rVV10 run on Sn2Ti2NbS10 in C2/m finished: B0 = 38 GPa
DFT (r2SCAN) run on Fr2ScAgCl6 in Fm-3m finished: B0 = 30 GPa
DFT (PBEsol) run on InHg2AgS4 in Cm finished: B0 = 57 GPa
DFT (PBEsol) run on PdKCsH2 in I4mm finished: B0 = 14 GPa
DFT-LDA run on Pt12CrV3 in Im-3m finished: B0 = 292 GPa
PET-MAD-S 1.6 (machine-learned potential) run on Ti5Hf2N7 in R-3m finished: B0 = 246 GPa
DFT (PBEsol) run on CrIrAl2 in Fm-3m finished: B0 = 188 GPa
DFT (PBEsol) run on TaAlCa2O6 in P21/c finished: B0 = 185 GPa
SevenNet-l3i5 (machine-learned potential) run on InAl2PdRh2Zr3 in Amm2 (remark: doubtful: it relaxed to a cell whose proportions differ from the given one's by over 8%) finished: B0 = 115 GPa
MACE-MPA-0 (machine-learned potential) run on In2Au3Ni4 in C2/m finished: B0 = 136 GPa
EAM (force field) run on CoCu2Al4 in C2/m (remark: doubtful: it relaxed to a cell whose proportions differ from the given one's by over 8%) finished: B0 = 99 GPa
DFT (PBEsol) run on InPd2Ca2 in C2/c finished: B0 = 65 GPa
DFT (r2SCAN) run on beta-Mg2P2O7 in C2/m finished: B0 = 133 GPa
EAM (force field) run on Ag5PtNi2 in Cmmm finished: B0 = 132 GPa
DFT (PBEsol) run on Ti2La3N6 in I4/mmm finished: B0 = 167 GPa
PET-MAD-S 1.6 (machine-learned potential) run on AlIn4CuSe8 in P-42m finished: B0 = 33 GPa
PET-OMAD-S (machine-learned potential) run on Mo2VB2 in P4/mbm finished: B0 = 276 GPa
PET-OMAD-S (machine-learned potential) run on Cd2Cs2Br5Cl in I4/mmm finished: B0 = 30 GPa
DFT (PBEsol) run on Ni4Pd3Co2 in C2/m finished: B0 = 216 GPa
SevenNet-0 (machine-learned potential) run on CuNiCo2 in P3m1 finished: B0 = 150 GPa
DFT (r2SCAN) run on Rb2TeBr4I2 in I4/m finished: B0 = 11 GPa
DFT (PBEsol) run on MgBa2B2S6 in C2/m finished: B0 = 45 GPa
DFT (PBEsol) run on CuCo4Ru2 in P3m1 finished: B0 = 244 GPa
DFT (PBEsol) run on Al4Co8ScZr3 in Pm-3m finished: B0 = 161 GPa
DFT (PBEsol) run on GaZr3HfSi in C2 finished: B0 = 127 GPa
DFT (PBEsol) run on YTaN2 in Pnma finished: B0 = 237 GPa
PET-OMat-S (machine-learned potential) run on Ni2FeNb in I4/mmm finished: B0 = 159 GPa
DFT (PBEsol) run on ZnPtSrBa in R3m finished: B0 = 23 GPa
DFT (PBEsol) run on AlSc2N3 in I4/mmm finished: B0 = 218 GPa
PET-MAD-S 1.6+D3(BJ) (machine-learned potential) run on CaSr5SeTe5 in Cm finished: B0 = 39 GPa
MACE-MPA-0 (machine-learned potential) run on PdV4Ta in Cmmm finished: B0 = 154 GPa
DFT (PBEsol) run on Ti2HfMoC4 in C2/m finished: B0 = 284 GPa